Q: What does transition-state theory on optB88-vdW//r²SCAN+rVV10 give for GaCl3 adsorbed on a full inhibitor layer of (dimethylamino)trimethylsilane (bound by SiMe3(NMe2) + H* → SiC3H9* + C2H7N; 2.8 per nm²) on amorphous SiO2 with 4.1 OH per nm² (1.45 nm² cell) (remark: not checked against measurements; one patch of a glass that a learned potential made; the slab has a lower form; with estimated vibrations)?
A: The Arrhenius activation energy of molecular desorption (250 °C) is 0.75 eV, the log10 of the rate constant of molecular desorption in s⁻¹ (150 °C) is 9.1, the log10 of the rate constant of molecular desorption in s⁻¹ (250 °C) is 10.8 and the log10 of the rate constant of molecular desorption in s⁻¹ (350 °C) is 12.0.

Q: What does transition-state theory on rev-vdW-DF2//r²SCAN+rVV10 give for Mo(CO)6 adsorbed on a full inhibitor layer of benzenethiol (bound by PhSH → C6H5S* + ½ H2; 2.0 per nm²), less one molecule per cell, on bare W(110) (1.48 nm² cell) (remark: not checked against measurements; the adsorbed molecule has taken so much charge that it has all but reacted; with estimated vibrations)?
A: The Arrhenius activation energy of molecular desorption (250 °C) is 4.87 eV, the log10 of the rate constant of molecular desorption in s⁻¹ (150 °C) is -38.6, the log10 of the rate constant of molecular desorption in s⁻¹ (250 °C) is -27.4 and the log10 of the rate constant of molecular desorption in s⁻¹ (350 °C) is -19.9.

Q: What does transition-state theory on optB88-vdW//r²SCAN+rVV10 give for dicobalt hexacarbonyl tert-butylacetylene adsorbed on a full inhibitor layer of aniline (bound by aniline → C6H6N* + ½ H2; 5.4 per nm²), less one molecule per cell, on clean Cu(111) (A = 1.48 nm² per cell) (remark: not checked against measurements; with estimated vibrations)?
A: The Arrhenius activation energy of molecular desorption (250 °C) is 0.95 eV, the log10 of the rate constant of molecular desorption in s⁻¹ (150 °C) is 7.6, the log10 of the rate constant of molecular desorption in s⁻¹ (250 °C) is 9.8 and the log10 of the rate constant of molecular desorption in s⁻¹ (350 °C) is 11.2.

Q: What does transition-state theory on HSE06-D3(BJ)//r²SCAN+rVV10 give for tricarbonyl(2,3-dimethylbutadiene)ruthenium adsorbed on Si(100)-2×1 fully covered by H–Si–Si–NH2 dimers with the same orientation along the row (A = 1.18 nm² per cell) (remark: not checked against measurements)?
A: The Arrhenius activation energy of molecular desorption (250 °C) is 0.57 eV, the log10 of the rate constant of molecular desorption in s⁻¹ (150 °C) is 11.0 and the log10 of the rate constant of molecular desorption in s⁻¹ (250 °C) is 12.3.

Q: What does transition-state theory on rev-vdW-DF2//r²SCAN+rVV10 give for bis(acetylacetonato)dicarbonylruthenium adsorbed on bare TiN(100) surface (A = 1.78 nm² per cell) (remark: not checked against measurements; the adsorbed molecule has a nearly broken bond)?
A: The Arrhenius activation energy of molecular desorption (250 °C) is 2.97 eV, the log10 of the rate constant of molecular desorption in s⁻¹ (150 °C) is -15.5, the log10 of the rate constant of molecular desorption in s⁻¹ (250 °C) is -8.8, the log10 of the rate constant of molecular desorption in s⁻¹ (350 °C) is -4.2 and the log10 of the rate constant of molecular desorption in s⁻¹ (450 °C) is -0.9.

Task: estimate the transition-state theory on optB88-vdW//r²SCAN+rVV10 result for AlCl3 adsorbed on a full inhibitor layer of aniline (bound by aniline → C6H6N* + ½ H2; 2.6 per nm²) on clean Mo(110) (A = 1.54 nm² per cell) (remark: not checked against measurements; with estimated vibrations).
Answer: Arrhenius activation energy of molecular desorption (250 °C) 1.68 eV, log10 of the rate constant of molecular desorption in s⁻¹ (150 °C) -3.1, log10 of the rate constant of molecular desorption in s⁻¹ (250 °C) 0.7 and log10 of the rate constant of molecular desorption in s⁻¹ (350 °C) 3.3

Q: What does transition-state theory on r²SCAN+rVV10 give for MoCl5 adsorbed on clean c-TaN(100), distorted (A = 1.54 nm² per cell) (remark: not checked against measurements; a structure isn't fully relaxed; includes a rearrangement of the surface; the ideal slab's distortion is peculiar to this cell)?
A: The Arrhenius activation energy of molecular desorption (250 °C) is 8.14 eV, the log10 of the prefactor of molecular desorption in s⁻¹ (250 °C) is 19.4, the log10 of the rate constant of molecular desorption in s⁻¹ (150 °C) is -77.6, the log10 of the rate constant of molecular desorption in s⁻¹ (250 °C) is -59.0, the log10 of the rate constant of molecular desorption in s⁻¹ (350 °C) is -46.4 and the log10 of the rate constant of molecular desorption in s⁻¹ (450 °C) is -37.4.

Q: What does transition-state theory on r²SCAN+rVV10 give for tetrakis(dimethylamido)hafnium adsorbed on bare TiC(100) (1.21 nm² cell) (remark: not checked against measurements)?
A: The Arrhenius activation energy of molecular desorption (250 °C) is 2.53 eV, the log10 of the prefactor of molecular desorption in s⁻¹ (250 °C) is 23.7, the log10 of the rate constant of molecular desorption in s⁻¹ (150 °C) is -6.4, the log10 of the rate constant of molecular desorption in s⁻¹ (250 °C) is -0.6, the log10 of the rate constant of molecular desorption in s⁻¹ (350 °C) is 3.3 and the log10 of the rate constant of molecular desorption in s⁻¹ (450 °C) is 6.1.

Task: estimate the transition-state theory on rev-vdW-DF2//r²SCAN+rVV10 result for MoCl5 adsorbed on a full inhibitor layer of butylphosphonic acid (bound by BuPO3H2 + OH* → PC4H10O3* + H2O; 3.4 per nm²), less one molecule per cell, on a-MoO3 surface (4.1 OH nm⁻²) representing the native oxide of molybdenum (A = 1.46 nm² per cell) (remark: not checked against measurements; one patch of a glass that a learned potential made; the reference layer relaxed to a lower form; with estimated vibrations).
Answer: Arrhenius activation energy of molecular desorption (400 °C) 0.80 eV, log10 of the rate constant of molecular desorption in s⁻¹ (250 °C) 9.7, log10 of the rate constant of molecular desorption in s⁻¹ (400 °C) 11.4 and log10 of the rate constant of molecular desorption in s⁻¹ (550 °C) 12.5

Q: What does transition-state theory on HSE06-D3(BJ)//r²SCAN+rVV10 give for trichloro(propyl)silane adsorbed on amorphous HfO2 with 6.7 OH per nm² (1.19 nm² cell) (remark: not checked against measurements; includes a rearrangement of the surface; one patch of a glass that a learned potential made)?
A: The Arrhenius activation energy of molecular desorption (250 °C) is 1.05 eV, the log10 of the rate constant of molecular desorption in s⁻¹ (150 °C) is 6.4, the log10 of the rate constant of molecular desorption in s⁻¹ (250 °C) is 8.8, the log10 of the rate constant of molecular desorption in s⁻¹ (350 °C) is 10.4 and the log10 of the rate constant of molecular desorption in s⁻¹ (450 °C) is 11.6.

Q: What does transition-state theory on optB88-vdW//r²SCAN+rVV10 give for HfCl4 adsorbed on hydroxylated rutile SnO2(110) (4.7 terminal and 4.7 bridging OH per nm²) (A = 1.29 nm² per cell) (remark: not checked against measurements; sensitive to the slab's thickness)?
A: The Arrhenius activation energy of molecular desorption (250 °C) is 1.57 eV, the log10 of the rate constant of molecular desorption in s⁻¹ (150 °C) is -2.0, the log10 of the rate constant of molecular desorption in s⁻¹ (250 °C) is 1.6, the log10 of the rate constant of molecular desorption in s⁻¹ (350 °C) is 4.0 and the log10 of the rate constant of molecular desorption in s⁻¹ (450 °C) is 5.7.

Q: What does transition-state theory on optB88-vdW//r²SCAN+rVV10 give for MoO2Cl2 adsorbed on a full inhibitor layer of butylphosphonic acid (bound by BuPO3H2 → PC4H10O3* + ½ H2; 4.8 per nm²), less one molecule per cell, on clean Pt(111) (A = 1.67 nm² per cell) (remark: not checked against measurements; the reference layer relaxed to a lower form; with estimated vibrations)?
A: The Arrhenius activation energy of molecular desorption (400 °C) is 1.76 eV, the log10 of the rate constant of molecular desorption in s⁻¹ (250 °C) is 0.4, the log10 of the rate constant of molecular desorption in s⁻¹ (400 °C) is 4.2 and the log10 of the rate constant of molecular desorption in s⁻¹ (550 °C) is 6.6.